Computed values

At the r2SCAN+U+rVV10 level, Co2HfSnO6 (Ibca) shows a density of 7.33 g cm⁻³.

According to r2SCAN+rVV10, Ag2O6SnTi (Pmmn) has a density of 7.01 g cm⁻³, a formation energy with respect to competing phases of 52 meV/atom and an E_coh per atom of 4.80 eV per atom.

At the r2SCAN+rVV10 level, Pb3Se4 (Pm-3m) shows a density of 7.55 g cm⁻³, a formation energy with respect to competing phases of 273 meV/atom, an E_coh per atom of 3.17 eV per atom and a Fermi-level density of states of 1.13 per eV per atom.

According to r²SCAN, MgHfZn2 (P4/mmm) has a density of 7.98 g cm⁻³, an E_coh per atom of 2.94 eV per atom and a Fermi-level density of states of 0.335 per eV per atom.

At the HSE06 level, ErLiO2 (I41/amd) shows a density of 6.95 g cm⁻³.

According to r²SCAN, Ag3GeInO5 (P2/c) has a density of 7.27 g cm⁻³, a formation energy with respect to competing phases of 43 meV/atom, an E_coh per atom of 3.96 eV per atom and a Fermi-level density of states of 0.04 per eV per atom.

At the r2SCAN+rVV10 level, Al2N4Sn3 (P3m1) shows a density of 5.08 g cm⁻³, a formation energy with respect to competing phases of 63 meV/atom, an E_coh per atom of 4.81 eV per atom and a Fermi-level density of states of 0.16 per eV per atom.

At the r2SCAN+rVV10 level, AgBiMg (F-43m) shows a density of 7.24 g cm⁻³, an E_coh per atom of 2.57 eV per atom and a Fermi-level density of states of 0.018 per eV per atom.

According to r²SCAN, FNb (P1) has a density of 4.94 g cm⁻³, a formation energy with respect to competing phases of 74 meV/atom, an E_coh per atom of 5.70 eV per atom and a Fermi-level density of states of 0.36 per eV per atom.

At the PBEsol level, CV3Zr3 (Fd-3m) shows a density of 6.59 g cm⁻³, a formation energy with respect to competing phases of 78 meV/atom and a Fermi-level density of states of 1.00 per eV per atom.

At the r²SCAN level, Sb3SnSrY (Cmcm) shows a density of 5.52 g cm⁻³, a formation energy with respect to competing phases of 112 meV/atom, an E_coh per atom of 3.57 eV per atom and a Fermi-level density of states of 0.11 per eV per atom.

At the r²SCAN level, CMn2Mo3 (I4/mmm) shows a density of 8.37 g cm⁻³, a formation energy with respect to competing phases of 171 meV/atom, an E_coh per atom of 5.06 eV per atom and a Fermi-level density of states of 0.65 per eV per atom.